{"formula": "Fe2CrSi", "sg": "Fm-3m", "xc": "r²SCAN and PBEsol+U", "high-frequency dielectric constant": 30.2, "ionic permittivity": 27.2, "index of refraction (n)": 5.50, "n_max − n_min": 0.000, "normal-incidence reflectance below the band gap": 0.479, "αe [Å³ per formula unit]": 9.29}
{"formula": "vanadia", "sg": "C2/m", "lab value": "V2O5 (Pmmn): electronic permittivity 4, refractive index 2.42", "xc": "HSE06", "high-frequency dielectric constant": 4.76, "index of refraction (n)": 2.18, "n_max − n_min": 0.397, "normal-incidence reflectance below the band gap": 0.138, "αe [Å³ per formula unit]": 11.5}
{"formula": "Li8N2Se", "sg": "I41md", "xc": "HSE06", "high-frequency dielectric constant": 4.87, "index of refraction (n)": 2.21, "n_max − n_min": 0.008, "normal-incidence reflectance below the band gap": 0.142, "αe [Å³ per formula unit]": 16.4}
{"formula": "double perovskite Sr2DySbO6", "xc": "r2SCAN", "high-frequency dielectric constant": 3.72, "ionic permittivity": 13.0, "index of refraction (n)": 1.93, "n_max − n_min": 0.009, "normal-incidence reflectance below the band gap": 0.101, "αe [Å³ per formula unit]": 16.0}
{"formula": "Mn2SnS4", "sg": "Cmmm", "xc": "r²SCAN and PBEsol+U", "high-frequency dielectric constant": 7.42, "ionic permittivity": 10.3, "index of refraction (n)": 2.72, "n_max − n_min": 0.209, "normal-incidence reflectance below the band gap": 0.214, "αe [Å³ per formula unit]": 22.9}
{"formula": "SbSe2", "sg": "C2/m", "xc": "HSE06", "high-frequency dielectric constant": 13.3, "index of refraction (n)": 3.65, "n_max − n_min": 1.177, "normal-incidence reflectance below the band gap": 0.325, "αe [Å³ per formula unit]": 15.8}
{"formula": "Sr3Ta2O8", "sg": "C2/c", "xc": "HSE06", "high-frequency dielectric constant": 3.34, "index of refraction (n)": 1.83, "n_max − n_min": 0.041, "normal-incidence reflectance below the band gap": 0.086, "αe [Å³ per formula unit]": 20.8}
{"formula": "BaSrInNbO6", "sg": "F-43m", "xc": "HSE06", "high-frequency dielectric constant": 4.18, "index of refraction (n)": 2.04, "n_max − n_min": 0.000, "normal-incidence reflectance below the band gap": 0.118, "αe [Å³ per formula unit]": 17.2}
{"formula": "SrCoF4", "sg": "I41/a", "lab value": "SrCoF4 (phase not stated): refractive index 1.477 (at 589 nm, least principal value)", "xc": "HSE06", "high-frequency dielectric constant": 2.20, "index of refraction (n)": 1.48, "n_max − n_min": 0.002, "normal-incidence reflectance below the band gap": 0.038, "αe [Å³ per formula unit]": 5.87}
{"formula": "clinopyroxene-type lithium metavanadate", "xc": "HSE06", "high-frequency dielectric constant": 3.48, "index of refraction (n)": 1.86, "n_max − n_min": 0.150, "normal-incidence reflectance below the band gap": 0.091, "αe [Å³ per formula unit]": 6.27}
{"formula": "RbWO(P2O7)", "sg": "P21/c", "xc": "HSE06", "high-frequency dielectric constant": 2.67, "index of refraction (n)": 1.63, "n_max − n_min": 0.042, "normal-incidence reflectance below the band gap": 0.058, "αe [Å³ per formula unit]": 15.3}
{"formula": "AgCNH2S2", "sg": "I-42d", "xc": "HSE06", "high-frequency dielectric constant": 4.69, "index of refraction (n)": 2.17, "n_max − n_min": 0.131, "normal-incidence reflectance below the band gap": 0.136, "αe [Å³ per formula unit]": 12.9}